{"formula": "AlGaN5Sc3", "sg": "Imm2, no. 44", "case": "+1.5% biaxial strain in the (010) plane", "xc": "MACE-MPA-0 (machine-learned potential)", "total energy per atom referenced to zero strain [meV/atom]": 5.865, "avg. in-plane stress (+ = tension) [GPa]": 5.728}
{"formula": "LaNaO6Ti2", "sg": "P4/mmm, no. 123", "case": "+1.6% uniaxial strain along [110], other dimensions held", "xc": "PET-OMAD-S+D3(BJ) (machine-learned potential)", "total energy per atom referenced to zero strain [meV/atom]": 2.760, "uniaxial normal stress (compression negative) [GPa]": 4.575}
{"formula": "F2INaO2", "sg": "Cmcm, no. 63", "case": "+2.4% biaxial strain in the (010) plane", "xc": "DFT-PBEsol", "total energy per atom referenced to zero strain [meV/atom]": 3.680, "avg. in-plane stress (+ = tension) [GPa]": 1.846}
{"formula": "AuGdIn", "sg": "P-62m, no. 189", "case": "+3% shear strain between [11-20] and [0001]", "xc": "CHGNet 0.3.0 (machine-learned potential)", "total energy per atom referenced to zero strain [meV/atom]": 0.958, "shear stress τ [GPa]": 0.424}